| Formula | Symmetry | System | Functional | Remark | Surface energy [J/m2] |
|---|---|---|---|---|---|
| plumbic oxide(1 1 0) surface | I4/m, no. 87 | 15.9 Å thick layer | rSCAN | doubtful: it includes the strain energy of another functional's geometry | 0.51 |
| MgNbPt2(1 1 0) surface | P4/mmm, no. 123 | 8.1 Å thick layer | PET-OMat-S (machine-learned potential) | - | 1.81 |